| Compound | System | Theory | Remark | Result |
|---|---|---|---|---|
| SiH3(NMe2) adsorbed on hydroxylated rutile SnO2(110), with 4.7 terminal OH and 4.7 bridging OH per nm² | intact molecule, surface coverage 0.78 nm^-2 | HSE06-D3//r2SCAN+rVV10 | not checked against measurements; depends on the slab's thickness | adsorption energy (negative if bound) -0.70 eV |
| CH3 adsorbed on Si/Ti-terminated C54-TiSi2(131) (axes a < b < c) | - | rev-vdW-DF2 | this method missed its lab check | adsorption energy (negative if bound) -2.33 eV; formation energy (against CH4(g) and H2(g)) 0.13 eV |
| CH3 adsorbed on Hf/N-terminated HfN(100) | - | RPBE//rev-vdW-DF2 | the same calculation in rev-vdW-DF2 missed its lab check; the program warned about an electronic state | adsorption energy (negative if bound) -2.18 eV; formation energy (against CH4(g) and H2(g)) 0.19 eV |
| ZnEt2 adsorbed on bare TiN(100) | intact molecule, surface coverage 0.56 nm^-2 | rev-vdW-DF2 | the same calculation in r2SCAN+rVV10 missed its lab check | adsorption energy (negative if bound) -0.93 eV |
| Al(hfac)(CH3)2 adsorbed on Al-terminated θ-CuAl2(001) | hfac: hexafluoroacetylacetonate | optB88-vdW//rev-vdW-DF2 | the same calculation in rev-vdW-DF2 missed its lab check | adsorption energy (negative if bound) -2.75 eV; formation energy (against Al(s), CH4(g), H2O(g), HF(g) and H2(g)) 5.91 eV |
| CH3C(CH3)NH on Si-terminated Mo3Si(110) | - | optB88-vdW//rev-vdW-DF2 | the same calculation in rev-vdW-DF2 missed its lab check | adsorption energy (negative if bound) -1.38 eV; formation energy (against CH4(g), NH3(g) and H2(g)) 1.70 eV |
| MeOH adsorbed on hydroxylated bixbyite Y2O3(111), with 3.1 bridging OH per nm² | intact molecule, surface coverage 0.52 nm^-2 | rev-vdW-DF2//r2SCAN+rVV10 | not checked against measurements; a bond of the surface opens | adsorption energy (negative if bound) -1.05 eV |
| Hf(NMe2)4 adsorbed on a free monolayer of WS2 | intact molecule, surface coverage 0.72 nm^-2 | r2SCAN+rVV10 | not checked against measurements | adsorption energy (negative if bound) -0.72 eV |
| ClF3 on amorphous Si3N4 (4.3 NH2 and 4.3 NH per nm²) | intact molecule, surface coverage 0.86 nm^-2 | HSE06-D3//r2SCAN+rVV10 | not checked against measurements; one small patch, and a learned potential made the glass; the surface is metastable, as it has a lower form; at best metastable, as a reacted form is lower in r2SCAN+rVV10 | adsorption energy (negative if bound) -1.20 eV |
| AlHF2 on Al/Co-terminated CoAl(110) | - | RPBE//rev-vdW-DF2 | the same calculation in rev-vdW-DF2 missed its lab check | adsorption energy (negative if bound) -2.07 eV; formation energy (against Al(s), HF(g) and H2(g)) -4.15 eV |
| Ir(acac)3 adsorbed on Si-terminated IrSi(011) (axes b < a < c) | acac: acetylacetonate | rev-vdW-DF2 | this method missed its lab check | adsorption energy (negative if bound) -1.97 eV; formation energy (against Ir(s), CH4(g), H2O(g) and H2(g)) 15.31 eV |
| Si(100)-(2×1) with one OH and one H on each dimer (OH all on the same side of the row) and adsorbed SiF2 | intact molecule, surface coverage 0.85 nm^-2 | r2SCAN+rVV10 | not checked against measurements; at best metastable, as a reacted form is lower in r2SCAN+rVV10 | adsorption energy (negative if bound) -1.03 eV |
| SiMe2(NMe2)2 adsorbed on W(110), with half a layer of O in threefold hollows (2×1) | intact molecule, surface coverage 0.88 nm^-2 | r2SCAN+rVV10 | not checked against measurements | adsorption energy (negative if bound) -1.02 eV |
| adsorption structure of NH on unterminated cubic TaN(100), distorted | intact molecule, surface coverage 0.65 nm^-2 | vdW-DF2 | the same calculation in r2SCAN+rVV10 missed its lab check; the clean slab has a lower form in this method; the thin slab distorts; the surface is metastable, as it has a lower form | adsorption energy (negative if bound) -5.17 eV |
| SiMe3(NMe2) adsorbed on amorphous HfO2 with 6.7 F per nm² | intact molecule, surface coverage 0.84 nm^-2 | RPA@PBEsol//r2SCAN+rVV10 | not checked against measurements; one small patch, and a learned potential made the glass; the surface is metastable, as it has a lower form | adsorption energy (negative if bound) -1.30 eV |
| atomic H adsorbed on InP(100)-(2×2), ending in P dimers with one H each | adsorbate loading of 0.72 per nm² | HSE06-D3//r2SCAN+rVV10 | not checked against measurements; the program warned about an electronic state; a self-trapped state could be lower; the gap nearly closes, so it's sensitive to the cell and method | adsorption energy (negative if bound) -1.46 eV; adsorption energy (against half a free H2 molecule) 0.80 eV |
| MoO2I2 adsorbed on H-precovered Mo(110) with 10.7 H atoms per nm² | 1.12 nm² surface supercell | r2SCAN+rVV10//rev-vdW-DF2 | the same calculation in rev-vdW-DF2 missed its lab check on clean surfaces; it may split as it lands | adsorption energy (negative if bound) -5.04 eV; change in adsorption energy from the clean surface (positive if weaker) 1.96 eV |
| SiHI3 adsorbed on Cu(111) | - | RPBE//rev-vdW-DF2 | the same calculation in rev-vdW-DF2 missed its lab check; some starts fell apart, so it may be short-lived | adsorption energy (negative if bound) 0.67 eV; formation energy (against HI(g), SiH4(g) and H2(g)) -1.13 eV |
| PH3 adsorbed on OH-terminated 4H-SiC(0001), with one OH on each top Si atom | intact molecule, surface coverage 1.02 nm^-2 | RPBE-D3//r2SCAN+rVV10 | not checked against measurements; an idealized termination | adsorption energy (negative if bound) -0.18 eV |
| Zr(NEtMe)4 adsorbed on amorphous Al2O3 with 7.2 F per nm² | coverage 0.45 per nm², intact | ωB97M-V//r2SCAN+rVV10 | not checked against measurements; one small patch, and a learned potential made the glass; the surface is metastable, as it has a lower form | adsorption energy (negative if bound) -2.90 eV |
| Al(CH3CH(CH2)CH3)Br2 bound to the Al termination of γ-TiAl(110) | - | RPBE//rev-vdW-DF2 | the same calculation in rev-vdW-DF2 missed its lab check | adsorption energy (negative if bound) -0.81 eV; formation energy (against Al(s), HBr(g), CH4(g) and H2(g)) 0.24 eV |
| C2H6 adsorbate on a hydroxylated monoclinic ZrO2(-111) surface with a bridging OH coverage of 4.5 per nm² | intact molecule, surface coverage 0.75 nm^-2 | r2SCAN+rVV10 | not checked against measurements | adsorption energy (negative if bound) -0.38 eV |
| Rh(111) with adsorbed CHF3 | - | RPBE//rev-vdW-DF2 | the same calculation in rev-vdW-DF2 missed its lab check | adsorption energy (negative if bound) 0.10 eV; formation energy (against HF(g), CH4(g) and H2(g)) 2.47 eV |
| PH3 adsorbate on a fluorinated wurtzite-type ZnO(10-10) slab, 11.9 F atoms/nm² | intact molecule, surface coverage 0.75 nm^-2 | HSE06-D3//r2SCAN+rVV10 | not checked against measurements; the surface is metastable, as it has a lower form; a bond of the surface opens | adsorption energy (negative if bound) -0.81 eV |